Simulation summary

Crystal; Symmetry; Functional; Result
SmBS3; Pna21; r²SCAN; "elastic constant (C44) 42.8 GPa; elastic constant (C55) 39.8 GPa; elastic constant (C66) 33.4 GPa"
BeSiAsP; I2₁2₁2₁; r²SCAN; "elastic constant (C11) 162 GPa; elastic constant (C12) 55.5 GPa; elastic constant (C13) 57.3 GPa; elastic constant (C22) 159 GPa; elastic constant (C23) 56.4 GPa; elastic constant (C33) 163 GPa"
HfMoB₂; Amm2; r²SCAN; "elastic constant (C44) 218 GPa; elastic constant (C55) 201 GPa; elastic constant (C66) 233 GPa"
CaB₂S₄; P2₁/c; r²SCAN; "elastic constant (C44) 30.5 GPa; elastic constant (C55) 28.5 GPa; elastic constant (C66) 24.5 GPa; elastic constant (C15) -3.5 GPa; elastic constant (C25) -1.0 GPa; elastic constant (C35) -20.2 GPa"